Simulation summary

compound & system & theory & remark & ΔEB(O 1s, initial state) with respect to the pristine-film O average [eV] & initial-state O 1s core-level binding energy shift relative to the same atom in the defect-free structure [eV] \\
\hline
amorphous InGaZnO4 & O atom (bonded to 1 In, 1 Ga and 2 Zn; 3.37 Å from the defect) at an O vacancy holding one H (charge +1; as H on metal; the missing O was bonded to 3 In and 1 Ga; nearest metals In at 2.1 Å, In at 2.2 Å, Ga at 2.3 Å, In at 2.3 Å and Ga at 3.3 Å) & r2SCAN meta-GGA & not checked against measurements; a learned potential made the glass; without the cell's charged background, about 0.2 eV higher per unit of positive charge; with the core hole its sign may differ & 0.06 & 0.03 \\